At the r²SCAN level, molybdenum at the germanium position in rutile germanium oxide (most stable configuration of each charge state) (remark: the supercell may bias an open shell's anisotropy; not checked against measurements) shows a biaxial strain coefficient of the formation energy, (001) plane, tensile strain positive, charge state q = 0 of -82 meV/% and a strain derivative of the defect formation energy under uniaxial tension along [100], charge state 0 of -22 meV/%.
According to r²SCAN, an oxygen interstitial next to hafnium at the indium position in indium gallium zinc oxide (space group #10) (ordered cations, ground-state configuration in each charge state) (remark: the supercell may bias an open shell's anisotropy; not checked against measurements) has a sensitivity of the defect formation energy to biaxial tensile strain in the (001) plane, charge state +2, electron chemical potential at the VBM of 118 meV/% and a linear coefficient of E_f(ε) for uniaxial stress in the [100] direction, ε > 0 in tension, charge state +2, εF at the VBM of -15 meV/%.
According to HSEsol, cobalt at the magnesium position in magnesia (most stable configuration of each charge state) (remark: the supercell may bias an open shell's anisotropy; not checked against measurements) has a sensitivity of the defect formation energy to biaxial tensile strain in the (001) plane, charge state -1, electron chemical potential at the VBM of -44 meV/% and a linear coefficient of E_f(ε) for uniaxial stress in the [110] direction, ε > 0 in tension, charge state -1, εF at the VBM of -21 meV/%.
According to r²SCAN, oxygen at an interstitial site in β-trisilicon tetranitride (most stable configuration of each charge state) (remark: the supercell may bias an open shell's anisotropy; not checked against measurements) has a sensitivity of the defect formation energy to biaxial tensile strain in the (001) plane, charge state +1, electron chemical potential at the VBM of -373 meV/%, a rate of change of the formation energy with uniaxial-stress tensile strain along [100], q = +1, Fermi energy at the valence band edge, lowest value over orientations of -166 meV/% and a formation energy change per unit tensile strain under [100] uniaxial stress, highest value over orientations, q = +1, EF at the valence band maximum of -46 meV/%.
At the r²SCAN level, manganese at the silicon position in sinoite (disilicon dinitride oxide) (most stable configuration of each charge state) (remark: the supercell may bias an open shell's anisotropy; not checked against measurements) shows a biaxial strain coefficient of the formation energy, (001) plane, tensile strain positive, charge state q = 0 of -72 meV/% and a strain derivative of the defect formation energy under uniaxial tension along [100], charge state 0 of -54 meV/%.
At the HSE06 level, nitrogen at the oxygen position in bixbyite indium sesquioxide (space group #206) (most stable configuration of each charge state) (remark: the supercell may bias an open shell's anisotropy; not checked against measurements) shows a biaxial strain coefficient of the defect formation energy ((001) plane, tensile positive), lowest value over all orientations, charge state +2, Fermi energy at the valence-band edge of -120 meV/%, a (dE_f/dε_∥)_max over orientations, (001) biaxial strain, tension positive, q = +2, EF = E_VBM of -11 meV/%, a rate of change of the formation energy with uniaxial-stress tensile strain along [110], q = +2, Fermi energy at the valence band edge, lowest value over orientations of -49 meV/% and a formation energy change per unit tensile strain under [110] uniaxial stress, highest value over orientations, q = +2, EF at the valence band maximum of 34 meV/%.
At the DD-r2SCAN level, silicon at the yttrium position in cubic yttrium(III) oxide (space group #206) (most stable configuration of each charge state) (remark: the supercell may bias an open shell's anisotropy; not checked against measurements) shows a biaxial strain coefficient of the defect formation energy ((001) plane, tensile positive), lowest value over all orientations, charge state +2, Fermi energy at the valence-band edge of 60 meV/%, a (dE_f/dε_∥)_max over orientations, (001) biaxial strain, tension positive, q = +2, EF = E_VBM of 126 meV/%, a rate of change of the formation energy with uniaxial-stress tensile strain along [110], q = +2, Fermi energy at the valence band edge, lowest value over orientations of 19 meV/% and a formation energy change per unit tensile strain under [110] uniaxial stress, highest value over orientations, q = +2, EF at the valence band maximum of 75 meV/%.
According to HSE06, iridium at the silicon position in low quartz (silicon dioxide) (most stable configuration of each charge state) (remark: the supercell may bias an open shell's anisotropy; not checked against measurements) has a biaxial strain coefficient of the formation energy, (001) plane, tensile strain positive, charge state q = 0 of -73 meV/%, a dE_f/dε for uniaxial stress ∥ [100] (ε > 0 in tension, q = 0, min. over orientations) of -61 meV/% and a highest slope of formation energy vs. tensile strain among defect orientations, uniaxial stress along [100], charge 0 of 16 meV/%.
At the HSE06 level, a vacant oxygen site next to carbon at the oxygen position in monoclinic hafnium dioxide (space group #14) (most stable configuration of each charge state) (remark: the supercell may bias an open shell's anisotropy; not checked against measurements) shows a sensitivity of the defect formation energy to biaxial tensile strain in the (001) plane, charge state -1, electron chemical potential at the VBM of -81 meV/% and a linear coefficient of E_f(ε) for uniaxial stress in the [100] direction, ε > 0 in tension, charge state -1, εF at the VBM of -69 meV/%.
According to HSE06, N on O's site in monoclinic ZrO2 (space group P21/c) (in its lowest form at each charge) (remark: the supercell may bias an open shell's anisotropy; not checked against measurements) has a sensitivity of the defect formation energy to biaxial tensile strain in the (001) plane, charge state +4, electron chemical potential at the VBM of 37 meV/% and a linear coefficient of E_f(ε) for uniaxial stress in the [100] direction, ε > 0 in tension, charge state +4, εF at the VBM of 15 meV/%.
According to DD-r2SCAN, hydrogen at an interstitial site next to magnesium at the aluminum position in theta-aluminium oxide (most stable configuration of each charge state) (remark: the supercell may bias an open shell's anisotropy; not checked against measurements) has a sensitivity of the defect formation energy to biaxial tensile strain in the (001) plane, charge state +1, electron chemical potential at the VBM of -199 meV/% and a linear coefficient of E_f(ε) for uniaxial stress in the [100] direction, ε > 0 in tension, charge state +1, εF at the VBM of -74 meV/%.
According to r²SCAN, lithium at the gallium position next to chlorine at the oxygen position in monoclinic gallia (most stable configuration of each charge state) (remark: the supercell may bias an open shell's anisotropy; not checked against measurements) has a sensitivity of the defect formation energy to biaxial tensile strain in the (001) plane, charge state +1, electron chemical potential at the VBM of -217 meV/% and a linear coefficient of E_f(ε) for uniaxial stress in the [100] direction, ε > 0 in tension, charge state +1, εF at the VBM of -79 meV/%.
At the DD-r2SCAN level, sodium at the calcium position in calcium difluoride (space group #225) (most stable configuration of each charge state) (remark: the supercell may bias an open shell's anisotropy; not checked against measurements) shows a biaxial strain coefficient of the defect formation energy ((001) plane, tensile positive), lowest value over all orientations, charge state +1, Fermi energy at the valence-band edge of -65 meV/%, a (dE_f/dε_∥)_max over orientations, (001) biaxial strain, tension positive, q = +1, EF = E_VBM of 7 meV/%, a rate of change of the formation energy with uniaxial-stress tensile strain along [110], q = +1, Fermi energy at the valence band edge, lowest value over orientations of -22 meV/% and a formation energy change per unit tensile strain under [110] uniaxial stress, highest value over orientations, q = +1, EF at the valence band maximum of 3 meV/%.
At the HSE06 level, a vacant lanthanum site next to fluorine at the oxygen position in hexagonal lanthanum(III) oxide (most stable configuration of each charge state) (remark: the supercell may bias an open shell's anisotropy; not checked against measurements) shows a sensitivity of the defect formation energy to biaxial tensile strain in the (001) plane, charge state -3, electron chemical potential at the VBM of -156 meV/%, a rate of change of the formation energy with uniaxial-stress tensile strain along [100], q = -3, Fermi energy at the valence band edge, lowest value over orientations of -28 meV/% and a formation energy change per unit tensile strain under [100] uniaxial stress, highest value over orientations, q = -3, EF at the valence band maximum of -23 meV/%.
According to r²SCAN, nitrogen at the oxygen position next to nitrogen at the oxygen position in rutile stannic oxide (space group #136) (most stable configuration of each charge state) (remark: the supercell may bias an open shell's anisotropy; not checked against measurements) has a biaxial strain coefficient of the formation energy, (001) plane, tensile strain positive, charge state q = 0 of -94 meV/%, a dE_f/dε for uniaxial stress ∥ [100] (ε > 0 in tension, q = 0, min. over orientations) of -22 meV/% and a highest slope of formation energy vs. tensile strain among defect orientations, uniaxial stress along [100], charge 0 of -16 meV/%.
According to HSE06, a vacancy of Hf next to a vacancy of O in HfZrO4 (space group Pc) (an ordered alloy, in its lowest form at each charge) (remark: the supercell may bias an open shell's anisotropy; not checked against measurements) has a sensitivity of the defect formation energy to biaxial tensile strain in the (001) plane, charge state -3, electron chemical potential at the VBM of -64 meV/% and a linear coefficient of E_f(ε) for uniaxial stress in the [100] direction, ε > 0 in tension, charge state -3, εF at the VBM of 43 meV/%.
According to HSEsol, a vacant silicon site in zircon-type hafnium orthosilicate (most stable configuration of each charge state) (remark: the same atoms are lower as another defect; the supercell may bias an open shell's anisotropy; not checked against measurements) has a biaxial strain coefficient of the formation energy, (001) plane, tensile strain positive, charge state q = 0 of -89 meV/%, a dE_f/dε for uniaxial stress ∥ [100] (ε > 0 in tension, q = 0, min. over orientations) of -53 meV/% and a highest slope of formation energy vs. tensile strain among defect orientations, uniaxial stress along [100], charge 0 of -32 meV/%.
At the HSE06 level, chromium at the titanium position in anatase (titania) (most stable configuration of each charge state) (remark: the supercell may bias an open shell's anisotropy; not checked against measurements) shows a sensitivity of the defect formation energy to biaxial tensile strain in the (001) plane, charge state +1, electron chemical potential at the VBM of 49 meV/%, a rate of change of the formation energy with uniaxial-stress tensile strain along [100], q = +1, Fermi energy at the valence band edge, lowest value over orientations of -4 meV/% and a formation energy change per unit tensile strain under [100] uniaxial stress, highest value over orientations, q = +1, EF at the valence band maximum of 43 meV/%.